Calculated properties

crystal	case	theory	remark	initial-state O 1s core-level shift (CLS) from the mean O binding energy in the defect-free film [eV]	O 1s binding energy shift in the initial-state approximation, relative to the same atom without the defect [eV]
amorphous InGaO_x (In/Ga = 2/1)	O atom (bonded to 3 In and 1 Ga; 2.71 Å from the defect) at interstitial H (charge -1; as H on metal; nearest metals Ga at 1.7 Å, In at 2.2 Å, In at 2.8 Å, Ga at 2.9 Å and Ga at 3.1 Å)	r2SCAN meta-GGA	not checked against measurements; a learned potential made the glass; the structure isn't a minimum in HSE06; usually not the lowest form at this charge; without the cell's charged background, about 0.2 eV higher per unit of positive charge; with the core hole its sign may differ	0.42	0.10
amorphous In-Zn oxide (In:Zn = 5:1)	O atom (bonded to 4 In; 3.11 Å from the defect) at interstitial H (charge +1; as a hydroxyl; nearest metals In at 2.6 Å, In at 2.6 Å, In at 2.6 Å, In at 2.8 Å and Zn at 2.8 Å)	r2SCAN meta-GGA	not checked against measurements; a learned potential made the glass; includes a lasting rearrangement of the glass; without the cell's charged background, about 0.2 eV higher per unit of positive charge; with the core hole its sign may differ	-0.29	-0.04
amorphous Ga2O3	O atom (bonded to 3 Ga; 2.76 Å from the defect) (the higher in shift of 2 such) at an O vacancy holding one H (charge +1; as H on metal; the missing O was bonded to 3 Ga; nearest metals Ga at 1.9 Å, Ga at 2.2 Å, Ga at 2.6 Å, Ga at 2.7 Å and Ga at 2.9 Å)	r2SCAN meta-GGA	not checked against measurements; a learned potential made the glass; without the cell's charged background, about 0.2 eV higher per unit of positive charge; with the core hole its sign may differ	0.53	0.06
In-Ga-Zn oxide (amorphous, 2:1:2 metal atomic ratio)	O atom (bonded to 3 In and 1 Zn; 3.19 Å from the defect) at an O vacancy (charge 0; the missing O was bonded to 2 In and 1 Zn; nearest metals In at 1.7 Å, In at 1.9 Å, Zn at 2.0 Å, Zn at 2.9 Å and Ga at 3.6 Å)	r2SCAN meta-GGA	not checked against measurements; a learned potential made the glass; with the core hole its sign may differ	-0.13	-0.04